According to py-sc-fermi, on r2SCAN's energies with HSE06's band edges, antifluorite Mg2Ge (Fm-3m) has an electron chemical potential at 700 K measured from the top of the valence band of 0.18 eV and a common logarithm of the number of mobile holes per cubic centimetre at 700 K of 19.0.
At the py-sc-fermi, on r2SCAN's energies with HSE06's band edges level, wurtzite AlN (P63mc) shows an electron chemical potential at 700 K measured from the top of the valence band of 1.59 eV and a common logarithm of the number of mobile holes per cubic centimetre at 700 K of 8.8.
At the py-sc-fermi, on r2SCAN's energies with HSE06's band edges level, rhombohedral ordered Mg0.5Hg0.5O (R-3m) shows an electron chemical potential at 700 K measured from the top of the valence band of 1.81 eV and a common logarithm of the number of mobile holes per cubic centimetre at 700 K of 7.9.